DFT results

r²SCAN predicts that cubic Mn3Ni24AlGe4 (Pm-3m, #221) has an average volume per atom of 11 Å3/atom.
r²SCAN predicts that monoclinic Ni2Pd3Cu (C2/m, #12) has an average volume per atom of 13 Å3/atom.
r2SCAN+rVV10 gives monoclinic Ru2IrO7 (Cc, #9) an average volume per atom of 10 Å3/atom.
r²SCAN gives Ti2Al4C5 (R-3m) an average volume per atom of 11 Å3/atom.